We ran PBE+D3(BJ) on a 2D form of AuInSe2 (two layers, turned 180°, Au over In) and found that its a-axis lattice constant is 4.326 Å, its mean nearest-neighbour distance is 2.581 Å, its thickness t measured between outermost atomic centres is 10.27 Å and its spacing d between monolayer centers in the bilayer is 6.580 Å.
When a 2D form of carbon (two layers, parallel, C over a hollow) is calculated with rev-vdW-DF2, the a-axis lattice constant is 2.468 Å, the mean nearest-neighbour distance is 1.425 Å, the thickness t measured between outermost atomic centres is 3.332 Å and the spacing d between monolayer centers in the bilayer is 3.332 Å.
We ran rev-vdW-DF2 on a sheet of WSe2 (two layers, turned 180°, Se over a hollow) and found that its a-axis lattice constant is 3.302 Å, its mean nearest-neighbour distance is 2.543 Å, its thickness t measured between outermost atomic centres is 10.07 Å and its spacing d between monolayer centers in the bilayer is 6.708 Å.
When Zr2CoP [P2_1/m, No. 11] is calculated with PBE, the a-axis lattice constant is 5.264 Å, the b lattice parameter is 3.644 Å, the c-axis lattice parameter is 7.426 Å, the density is 6.772 g/cm³, the mean nearest-neighbour distance is 2.488 Å and the β (conventional cell) is 110.3 degrees.
When MnFeNi2 [I-4m2, No. 119] is calculated with PBEsol (remark: not the ground state), the a-axis lattice constant is 3.473 Å, the c-axis lattice parameter is 6.805 Å, the density is 9.230 g/cm³, the mean nearest-neighbour distance is 2.431 Å and the mean separation ⟨d⟩ between iron and its 12 closest neighbors is 2.439 Å.
When a sheet of PtO2 (two layers, parallel, O over O) is calculated with PBE+D3(BJ), the a-axis lattice constant is 3.139 Å, the mean nearest-neighbour distance is 2.046 Å, the thickness t measured between outermost atomic centres is 6.746 Å and the spacing d between monolayer centers in the bilayer is 4.845 Å.
We ran PBE+D3(BJ) on MoSSe [P63mc] and found that its a-axis lattice constant is 3.212 Å, its c-axis lattice parameter is 12.37 Å, its density is 6.221 g/cm³, its mean nearest-neighbour distance is 2.444 Å and its mean separation ⟨d⟩ between selenium and its 3 closest neighbors is 2.525 Å.
As measured, TiSe2 (P-3m1) has a = 3.542, c = 6.015 Å (1T) and a density of 5.26 g/cm³ (hexagonal). When 1T-TiSe2 [P-3m1] is calculated with PBE+D3(BJ), the a-axis lattice constant is 3.481 Å, the c-axis lattice parameter is 5.850 Å, the density is 5.568 g/cm³, the mean nearest-neighbour distance is 2.541 Å and the mean separation ⟨d⟩ between titanium and its 6 closest neighbors is 2.541 Å.
We ran rev-vdW-DF2 on a sheet of B2CTe (two layers, parallel, B over Te) and found that its a-axis lattice constant is 3.074 Å, its mean nearest-neighbour distance is 1.794 Å, its thickness t measured between outermost atomic centres is 9.145 Å and its spacing d between monolayer centers in the bilayer is 6.073 Å.
We ran rev-vdW-DF2 on a 2D form of molybdenum ditelluride (two layers, parallel, Te over Mo) and found that its a-axis lattice constant is 3.544 Å, its mean nearest-neighbour distance is 2.732 Å, its thickness t measured between outermost atomic centres is 10.72 Å and its spacing d between monolayer centers in the bilayer is 7.105 Å.
We ran PBE+D3(BJ) on a sheet of InS (two layers, turned 180°, S over In) and found that its a-axis lattice constant is 3.872 Å, its mean nearest-neighbour distance is 2.532 Å, its thickness t measured between outermost atomic centres is 13.28 Å and its spacing d between monolayer centers in the bilayer is 8.102 Å.
Measurements on WSi2 (I4/mmm) find a = 3.218, c = 7.896 Å (MoSi2 type) and a density of 9870 kg/m³ (C11b). We ran LDA on tetragonal tungsten disilicide and found that its a-axis lattice constant is 3.185 Å, its c-axis lattice parameter is 7.772 Å, its density is 10.11 g/cm³, its mean nearest-neighbour distance is 2.578 Å and its mean separation ⟨d⟩ between silicon and its 10 closest neighbors is 2.598 Å.